Computed values

theta-Al₂O₃ (C2/m), oxygen divacancy (Vac(O)–Vac(O)), charge -1, spin 1/2, on the O site with 3 Al at a mean 1.83 Å and the O site with 3 Al at a mean 1.79 Å, about C1 symmetry, nucleus: O with 3 Al at 1.79 to 1.87 Å, 4.2 Å from the atom with the most spin by r2SCAN on HSE06 geometries (remark: in a test radical the isotropic part was over 25% off the all-electron value) -> isotropic ¹⁷O hyperfine coupling a -39.4 MHz, axial ¹⁷O hyperfine coupling b (A∥ = a + 2b) -2.98 MHz
monoclinic HfO₂, Si–Y complex (Si(Hf)–Y(Hf)), charge 0, spin 1/2, about C1 symmetry, nucleus: O with 3 Hf at 2.05 to 2.13 Å, 2.72 Å from the atom with the most spin by HSE06 hybrid DFT (remark: a lower, rearranged state exists) -> isotropic ¹⁷O hyperfine coupling a -3.71 MHz, axial ¹⁷O hyperfine coupling b (A∥ = a + 2b) -2.87 MHz, quadrupole coupling eQVzz/h of ¹⁷O -0.73 MHz, field-gradient asymmetry η 0.75, net spin on the atom (in its Voronoi cell) 0.015 electrons, net s spin on the atom (in its PAW sphere) 0.001 electrons
monoclinic ZrO₂ (P2₁/c), Zn on the Zr site (Zn(Zr)), charge -1, spin 1/2, about C1 symmetry, nucleus: O with 2 Zr at 2.08 to 2.13 Å and 1 O at 2.39 Å, with the most spin by HSE06 hybrid DFT (remark: this charge is never the stable one) -> isotropic ¹⁷O hyperfine coupling a -43.2 MHz, axial ¹⁷O hyperfine coupling b (A∥ = a + 2b) -116 MHz, quadrupole coupling eQVzz/h of ¹⁷O -13.5 MHz, field-gradient asymmetry η 0.25, net spin on the atom (in its Voronoi cell) 0.762 electrons, net s spin on the atom (in its PAW sphere) 0.011 electrons
rutile TiO₂ (P4₂/mnm), Rh on the Ti site (Rh(Ti)), charge +1, spin 1, about Cs symmetry, nucleus: O with 2 Ti at 1.95 to 1.96 Å and 1 Rh at 1.99 Å, 1.99 Å from the atom with the most spin by DD-PBE0 on HSE06 geometries -> isotropic ¹⁷O hyperfine coupling a 0.66 MHz, axial ¹⁷O hyperfine coupling b (A∥ = a + 2b) -3.03 MHz, quadrupole coupling eQVzz/h of ¹⁷O -4.07 MHz, net spin on the atom (in its Voronoi cell) 0.064 electrons
beta-Ga₂O₃ (C2/m), Al–Fe complex (Al(Ga)–Fe(Ga)), charge 0, spin 5/2, on the Ga site with 6 O at a mean 2.00 Å and the Ga site with 6 O at a mean 2.00 Å, about C1 symmetry, nucleus: O with 2 Ga at 1.83 Å and 1 Fe at 1.96 Å, 1.96 Å from the atom with the most spin by HSE06 hybrid DFT -> isotropic ¹⁷O hyperfine coupling a -15.8 MHz, axial ¹⁷O hyperfine coupling b (A∥ = a + 2b) -1.95 MHz, quadrupole coupling eQVzz/h of ¹⁷O 5.83 MHz, field-gradient asymmetry η 0.19, net spin on the atom (in its Voronoi cell) 0.110 electrons, net s spin on the atom (in its PAW sphere) 0.009 electrons
rutile SnO₂ (P4₂/mnm), Cr on the Sn site (Cr(Sn)), charge 0, spin 1, about D2h symmetry, nucleus: O with 1 Cr at 1.96 Å and 2 Sn at 2.08 Å, 1.96 Å from the atom with the most spin, mean of 4 alike by r2SCAN on HSE06 geometries (remark: in a test radical the isotropic part was over 25% off the all-electron value) -> isotropic ¹⁷O hyperfine coupling a 0.63 MHz, axial ¹⁷O hyperfine coupling b (A∥ = a + 2b) 1.25 MHz
hexagonal La2O3 (P-3m1), Co on La's site, charge +1, spin 5/2, about C3v symmetry, nucleus: O with 1 Co at 1.79 Å and 3 La at 2.62 to 2.70 Å, 1.79 Å from the atom with the most spin, mean of 3 alike by HSE06 hybrid DFT -> isotropic ¹⁷O hyperfine coupling a -14.0 MHz, axial ¹⁷O hyperfine coupling b (A∥ = a + 2b) 2.30 MHz, quadrupole coupling eQVzz/h of ¹⁷O 2.21 MHz, field-gradient asymmetry η 0.60, net spin on the atom (in its Voronoi cell) 0.448 electrons, net s spin on the atom (in its PAW sphere) 0.011 electrons
cubic Y2O3 (Ia-3), F on O's site next to interstitial H, charge -1, spin 1/2, about C1 symmetry, nucleus: O with 4 Y at 2.22 to 2.28 Å, 4.02 Å from the atom with the most spin by PBEsol on HSE06 geometries -> isotropic ¹⁷O hyperfine coupling a -13.1 MHz, axial ¹⁷O hyperfine coupling b (A∥ = a + 2b) -2.97 MHz, quadrupole coupling eQVzz/h of ¹⁷O -0.81 MHz, net spin on the atom (in its Voronoi cell) 0.059 electrons
hafnium zirconium oxide HfZrO₄ (Pc), La–Sc complex (La(Zr)–Sc(Hf)), polar orthorhombic phase, Hf and Zr in alternate (001) planes, charge -1, spin 1/2, about C1 symmetry, nucleus: O with 2 Zr at 2.04 to 2.17 Å and 1 Hf at 2.14 Å, 4.64 Å from the atom with the most spin by DD-PBE0 on HSE06 geometries (remark: this charge is never the stable one) -> isotropic ¹⁷O hyperfine coupling a -2.27 MHz, axial ¹⁷O hyperfine coupling b (A∥ = a + 2b) -3.02 MHz, quadrupole coupling eQVzz/h of ¹⁷O 1.31 MHz, net spin on the atom (in its Voronoi cell) 0.017 electrons
alpha-quartz SiO₂, Mg–S complex (Mg(Si)–S(O)), charge +1, spin 1/2, about C1 symmetry, nucleus: O with 2 Si at 1.62 Å, 2.95 Å from the atom with the most spin by PBEsol on HSE06 geometries (remark: this charge is never the stable one) -> isotropic ¹⁷O hyperfine coupling a -8.55 MHz, axial ¹⁷O hyperfine coupling b (A∥ = a + 2b) -3.01 MHz, quadrupole coupling eQVzz/h of ¹⁷O -5.18 MHz, net spin on the atom (in its Voronoi cell) 0.023 electrons
α-quartz GeO₂ (P3₁21), Y on the Ge site (Y(Ge)), charge +1, spin 1, about C1 symmetry, nucleus: O with 2 Ge at 1.75 to 1.76 Å, 5.36 Å from the atom with the most spin by HSE06 hybrid DFT (remark: a lower, rearranged state exists; the ground state is unsure) -> isotropic ¹⁷O hyperfine coupling a -7.77 MHz, axial ¹⁷O hyperfine coupling b (A∥ = a + 2b) -2.32 MHz, quadrupole coupling eQVzz/h of ¹⁷O -7.31 MHz, field-gradient asymmetry η 0.70, net spin on the atom (in its Voronoi cell) 0.025 electrons, net s spin on the atom (in its PAW sphere) 0.002 electrons
ZrSiO₄ (I4₁/amd), N on the O site (N(O)), charge +3, spin 1, about C1 symmetry, nucleus: O with 1 Si at 1.63 Å and 2 Zr at 2.17 to 2.23 Å, 2.95 Å from the atom with the most spin by DD-PBE0 on HSE06 geometries (remark: this charge is never the stable one; a lower, rearranged state exists) -> isotropic ¹⁷O hyperfine coupling a -1.96 MHz, axial ¹⁷O hyperfine coupling b (A∥ = a + 2b) -1.40 MHz, quadrupole coupling eQVzz/h of ¹⁷O -2.49 MHz, net spin on the atom (in its Voronoi cell) 0.014 electrons